Computed values

According to DFT-HSE06, oxygen vacancy (V_O) close to the interface between amorphous SiO2 and amorphous InGaZnO4 (5.6 Å into the amorphous SiO2 from interface 2) (remark: one site in one model; shallow levels aren't counted) has a stable charge with the Fermi level at the VBM of amorphous InGaZnO4 of 2 e and a stable charge with the Fermi level at the CBM of amorphous InGaZnO4 of 0.00 e.